Simulation summary

Compound & Symmetry & System & Functional & Remark & Density of states within about 0.4 eV of the Fermi energy [states/eV per atom] \\
\hline
MgCu$_3$S$_2$Se$_2$ & P3m1, no. 156 & point defect Bi$_\text{Mg}$, 1 of 4 replaced & PBEsol & - & 0.559 \\
TaWMo$_2$Se$_8$ & Pmm2, no. 25 & neutral point defect V$_\text{Se}$ (site 1 of 4), supercell size: 24 atoms & PBE+D3(BJ) & - & 0.364 \\
ordered Hf$_{0.25}$Ti$_{0.75}$Si$_2$ & C222, no. 21 & neutral point defect Ti$_\text{Si}$ (next to 2 Hf, 9 Si and 3 Ti), supercell size: 36 atoms & r2SCAN & - & 0.401 \\
Re$_2$MoO$_9$ & Cmmm, no. 65 & neutral point defect V$_\text{O}$ (site 3 of 4), supercell size: 24 atoms & PBE & doubtful & 0.374 \\
HfZrN & Pmn2$_1$, no. 31 & point defect C$_\text{N}$, 1 of 8 replaced & PBEsol & - & 0.474 \\
antifluorite Rh$_2$As & - & neutral point defect As$_\text{Rh}$, supercell size: 24 atoms & r2SCAN & - & 0.319 \\
Ag$_3$Ga & Pm$\bar{3}$m, no. 221 & point defect Al$_\text{Ga}$, 1 of 8 replaced & PBEsol & doubtful & 0.343 \\
ordered Zr$_{0.5}$Ti$_{0.5}$N & C2/m, no. 12 & - & PBEsol & - & 0.407 \\